r2SCAN meta-GGA run on antiperovskite MgCo3C [Pm-3m] finished: bulk modulus K = 182 GPa
HSE06 hybrid DFT run on CaSnGeO5 [P-1] finished: calculated direct gap Eg^dir = 4.55 eV, crystal density = 5.03 g cm⁻³, energy relative to the most stable decomposition products = -16 meV per atom
r2SCAN+rVV10 run on C4O8N8Cl4 [P21/c] finished: bulk modulus K = 15 GPa
the study of a defect (r2SCAN, against HSE06's band edges, with one trapped carrier's self-interaction removed) run on ilmenite-type MgSnO3, Ti atom occupying a Sn lattice site finished: defect formation energy at mid-gap under the most favorable growth conditions = 0.31 eV
r2SCAN meta-GGA run on Hf7NbO16 [P1] finished: cell volume per atom = 11 Å³/atom
RPBE run on TiFe14Al(111) slab [Cmmm], slab: large finished: Ead of O using RPBE = -1.369 eV
r2SCAN+rVV10 run on KHoTe4 [P4/nbm] finished: modulus of rigidity (G) = 21 GPa, elastic modulus (E) = 51 GPa
r2SCAN+rVV10 run on Pb3(BO3)2 [P-1] finished: crystal density = 7.78 g cm⁻³, energy relative to the most stable decomposition products = 37 meV per atom, cohesive energy (E_coh) = 5.41 eV per atom
r2SCAN+rVV10 run on Rb2K2OBr2 [I4/mmm] finished: crystal density = 3.13 g cm⁻³, energy relative to the most stable decomposition products = -6 meV per atom, cohesive energy (E_coh) = 2.99 eV per atom
r2SCAN meta-GGA run on BaPd2Se4 [P2_1/m] finished: cell volume per atom = 26 Å³/atom
DFT (PBEsol) run on Ti3AuO [Pm-3m] finished: crystal density = 8.72 g cm⁻³, energy relative to the most stable decomposition products = -41 meV per atom, DOS at EF = 0.97 per eV per atom
r2SCAN meta-GGA run on Pd2F5 [P-1] finished: cell volume per atom = 13 Å³/atom
r2SCAN+U run on Cu6Mn9O20 [Cm] finished: enthalpy of formation = -1.6 eV per atom
r2SCAN meta-GGA run on Fe2Al13 [P-1] finished: lowest antisite pair formation energy = 0.10 eV
r2SCAN+rVV10 run on Pb5Bi2Te8 [P-3m1], neutral Te vacancy defect finished: change in net magnetic moment per vacancy = 0.00 μ_B
r2SCAN+rVV10 run on Hg3ZnTe4 [I-42m] finished: enthalpy of formation = -0.3 eV per atom
r2SCAN+rVV10 run on Co2FeSe4 [C2/m] finished: cell volume per atom = 17 Å³/atom
RPBE run on BaPd2Zn2 [Fddd], (111) surface (remark: on (111), next to Ba, Pd and Zn) finished: ΔE‡(O2* dissociation, RPBE) = 0.312 eV, RPBE energy of O2 fragments coadsorbed on neighboring sites = -4.65 eV, O2 dissociation TS energy (RPBE) = -2.08 eV
HSE06, as a correction to r2SCAN+rVV10 run on K3Au3Sb2 [R-3m], (0001) surface finished: ionisation energy calculated with HSE06 = 3.32 eV, E_vac − EC (HSE06) = 1.92 eV
r2SCAN meta-GGA run on NbNiSi(013) slab [Pnma], spin polarization neglected finished: workfunction = 4.4 eV
r2SCAN meta-GGA run on YW15C16 [Fmm2] finished: bulk modulus K = 367 GPa
r2SCAN+U run on rutile SnO2(101) slab [P4_2/mnm] finished: surface energy σ = 1.7 J m-2
r2SCAN meta-GGA run on Cu2ZrSeS2 [C2/m] finished: r2SCAN high-frequency relative permittivity = 9.43
HSE06 hybrid DFT run on Cs3(O2)2 [Fdd2] finished: calculated direct gap Eg^dir = 0.42 eV, calculated band gap with SOC = 0.29 eV